## AlN(0001), with three F for every four top Al atoms, recoil ejection of AlF2 from the surface, kick along the outward normal to the group AlF2 as a whole with ligands that it shared with its neighbours, which has 3 Al-N and 2 F-Al bonds to the surface and whose Al lies 1.69 Å below the highest atom, 1.00 nm² cell at 0 K
r²SCAN+rVV10 on r²SCAN geometries results
remark: not checked against measurements
frozen-atom removal energy (to take neutral AlF2 far away with every atom frozen): 14.17 eV

## initially clean Mo(110) surface with Cl at a coverage of 7.2 × 10¹⁴ cm⁻², recoil ejection of MoCl2 from the surface, kick along the outward normal to the group MoCl2 as a whole with ligands that it shared with its neighbours, which has 10 Mo-Mo and 4 Cl-Mo bonds to the surface and whose Mo lies 1.90 Å below the highest atom, 0.84 nm² cell at 0 K
r²SCAN+rVV10 on r²SCAN geometries results
remark: the same calculation in r2SCAN missed its lab check on differences between elements' cohesive energies
frozen-atom removal energy (to take neutral MoCl2 far away with every atom frozen): 11.04 eV

## originally bare monoclinic ZrO2(-111) on which O has been replaced by 2 Cl at 0.8 per nm², recoil ejection of Cl from the surface, primary knock-on atom Cl, 0.16 Å deeper than the outermost atom, 2 Cl–Zr bonds to the slab, directed along the normal toward vacuum, 1.33 nm² cell, 0 K
RPBE on r²SCAN geometries results
remark: not checked against measurements
frozen-atom removal energy (to take neutral Cl far away with every atom frozen): 4.97 eV

## initially clean Al(111) surface with Br at a coverage of 4.8 × 10¹⁴ cm⁻², recoil ejection of AlBr from the surface, kick along the outward normal to the group AlBr as a whole with ligands that it shared with its neighbours, which has 7 Al-Al and 1 Br-Al bonds to the surface and whose Al lies 3.38 Å below the highest atom, 0.83 nm² cell at 0 K
r2SCAN results
remark: this method missed its lab check on differences between elements' cohesive energies
frozen-atom removal energy (to take neutral AlBr far away with every atom frozen): 2.84 eV

## initially bare monoclinic HfO2(-111), then modified (O replaced by 2 Br: 3.1 per nm²), recoil ejection of HfBr2 from the surface, kick along the outward normal to the group HfBr2 as a whole with ligands that it shared with its neighbours, which has 4 Hf-O and 3 Br-Hf bonds to the surface and whose Hf lies 2.50 Å below the highest atom, 1.31 nm² cell at 0 K
r²SCAN+rVV10 on r²SCAN geometries results
remark: not checked against measurements
frozen-atom removal energy (to take neutral HfBr2 far away with every atom frozen): 19.78 eV

## rearranged form of amorphous Al2O3 with F, then modified (O replaced by 2 F: 0.9 per nm²), recoil ejection of AlF2 from the surface, 1.11 nm² cell, 0 K, initial velocity along the outward normal given to the whole AlF2 unit, which is anchored by 2 Al-O bonds and whose Al sits 1.32 Å below the top atom
HSE06 on r²SCAN geometries results
remark: not checked against measurements; a learned potential made the glass
frozen-atom removal energy (to take neutral AlF2 far away with every atom frozen): 7.78 eV

## bare MgO(100) modified by 2:1 F-for-O replacement (5.7/nm²), recoil ejection of Mg from the surface, Mg launched straight out along the surface normal, 3×Mg-O + 2×Mg-F bonds, 2.27 Å under the highest atom, A = 1.41 nm², T = 0 K
RPBE on r²SCAN geometries results
remark: not checked against measurements
frozen-atom removal energy (to take neutral Mg far away with every atom frozen): 9.89 eV

## rearranged form of amorphous InGaZnO4 with OH, recoil ejection of H from the surface, kick along the outward normal to the H atom, which has 1 H-O bond to the surface and is outermost, 1.16 nm² cell at 0 K
PBEsol on r²SCAN geometries results
remark: not checked against measurements; a learned potential made the glass
frozen-atom removal energy (to take neutral H far away with every atom frozen): 5.37 eV

## Si(110):H (1 H per top Si) + 1.6 HF/nm², recoil ejection of H from the surface, T = 0 K, cell area A = 1.25 nm², outward recoil ⊥ surface, H bound to 1 surface Si, height −0.71 Å relative to the topmost atom
r²SCAN+rVV10 on r²SCAN geometries results
remark: the same calculation in r2SCAN missed its lab check on differences between elements' cohesive energies
frozen-atom removal energy (to take neutral H far away with every atom frozen): 3.90 eV

## pristine Co(0001), recoil ejection of Co from the surface, outward normal kick, outermost Co site with 9 Co-Co bonds to the surface, 0.63 nm² surface cell at 0 K
RPBE on r²SCAN geometries results
remark: the same calculation in r2SCAN missed its lab check on differences between elements' cohesive energies
frozen-atom removal energy (to take neutral Co far away with every atom frozen): 5.46 eV

## H-capped Si0.5Ge0.5(100)-(2×1) surface (one H per dimer atom) to which 1.6 O per nm² have been added, recoil ejection of SiO2 from the surface, kick along the outward normal to the group SiO2 as a whole with ligands that it shared with its neighbours, which has 1 Si-Si, 1 Si-Ge and 2 O-Si bonds to the surface and whose Si lies 2.70 Å below the highest atom, 1.22 nm² cell at 0 K
RPBE on r²SCAN geometries results
remark: not checked against measurements
frozen-atom removal energy (to take neutral SiO2 far away with every atom frozen): 9.98 eV

## pristine Ta(100), recoil ejection of Ta from the surface, outward normal kick, outermost Ta site with 9 Ta-Ta bonds to the surface, 0.87 nm² surface cell at 0 K
r2SCAN results
remark: this method missed its lab check on differences between elements' cohesive energies
frozen-atom removal energy (to take neutral Ta far away with every atom frozen): 8.95 eV

## TiN(100) with O on N sites, 1.4 per nm², starting from the bare surface, recoil ejection of O from the surface, primary knock-on atom O, 0.14 Å deeper than the outermost atom, 5 O–Ti bonds to the slab, directed along the normal toward vacuum, 0.71 nm² cell, 0 K
r²SCAN+rVV10 on r²SCAN geometries results
remark: not checked against measurements
frozen-atom removal energy (to take neutral O far away with every atom frozen): 8.10 eV

## clean Ge(100)-p(2×2) buckled-dimer surface after addition of 3.1 HF per nm², recoil ejection of GeF from the surface, recoil group: whole GeF, direction: outward normal, Ge-Ge bonds to surface: 3, depth of group's Ge below highest atom: 1.66 Å, cell: 1.28 nm², temperature: 0 K
HSE06 on r²SCAN geometries results
remark: the same calculation in r2SCAN missed its lab check on differences between elements' cohesive energies
frozen-atom removal energy (to take neutral GeF far away with every atom frozen): 5.12 eV

## initially clean W(110) surface with H at a coverage of 10.6 × 10¹⁴ cm⁻², recoil ejection of H from the surface, topmost H, bonded to 3 W atoms of the slab, initial velocity along the outward normal, 0.85 nm² supercell, T = 0 K
RPBE on r²SCAN geometries results
remark: the same calculation in r2SCAN missed its lab check on differences between elements' cohesive energies
frozen-atom removal energy (to take neutral H far away with every atom frozen): 2.98 eV

## initially clean Cu(111) surface with H at a coverage of 1.5 × 10¹⁴ cm⁻², recoil ejection of Cu from the surface, outward normal kick, Cu site with 9 Cu-Cu and 1 Cu-H bonds to the surface, 0.96 Å down from the uppermost atom, 0.66 nm² surface cell at 0 K
r2SCAN results
remark: this method missed its lab check on differences between elements' cohesive energies
frozen-atom removal energy (to take neutral Cu far away with every atom frozen): 4.82 eV